Computed values

Crystal; Space group; Case; Functional; Remark; Result
HfTiCu2Ge4; P4mm; neutral vacant Ti site (VTi), 32-atom cell; r2SCAN+SOC; -; density of states within about 0.4 eV of the Fermi energy 0.393 states/eV per atom
Ti3V3Pt2; R32; -; rev-vdW-DF2; -; volume 14.6 A^3/atom
Y8RuCu2; C2/m; -; r²SCAN; -; shortest interatomic distance d_min 2.732 Å
natisite-type Na2TiGeO5; -; Ga dopant on a Ge site (GaGe), 1 in 4; r²SCAN; -; "a 6.669 Å; lattice parameter c 5.153 Å; mean distance between the dopant and its 4 nearest neighbours 1.832 Å; ΔV_atom/V_atom 1.077 %"
Si4CGe3(11-20) slab; P3m1; 3.7 Å film; vdW-DF2; doubtful: it includes the strain energy of another functional's geometry; γ_surf 0.38 J m⁻²
C11b molybdenum digermanide; -; Mn dopant on a Mo site (MnMo), 1 in 9; r2SCAN+rVV10; -; "density of states within about 0.4 eV of the Fermi energy 0.255 states/eV per atom; spin polarisation near the Fermi level -7.70 %; cell spin magnetic moment 2.778 μB; largest atomic spin magnetic moment 3.140 μB"
CaIn2Ge2(11-20) slab; P-3m1; 4.4 Å film; PBEsol; -; γ_surf 0.72 J m⁻²
La8AuZn2; P-1; -; r2SCAN+D3(BJ); -; density of states within about 0.4 eV of the Fermi energy 1.011 states/eV per atom
MgCdZnS3; Imm2; -; HSE06; -; calculated energy gap 3.06 eV
K2Mo3As3; P-6m2; W dopant on a Mo site (WMo) (site 2 of 2), 1 in 12; r2SCAN+SOC; doubtful: it includes the strain energy of another functional's geometry; energy of substitution 0.39 eV
TaZn2; P6_3/mmc; -; HSE06; -; density of states within about 0.4 eV of the Fermi energy 0.414 states/eV per atom
Mo3Cu4Al4; Cm; neutral Cu vacancy (site 1 of 4), 33-atom cell; r²SCAN; -; density of states within about 0.4 eV of the Fermi energy 0.518 states/eV per atom